Calculated properties

- ordered Cd<sub>0.5</sub>Zn<sub>0.5</sub>O (space group P3m1, trigonal): r2SCAN volume 12.8 Å³/atom
- Sc<sub>3</sub>AsSe (space group P2<sub>1</sub>/m, monoclinic): r2SCAN volume 21.8 Å³/atom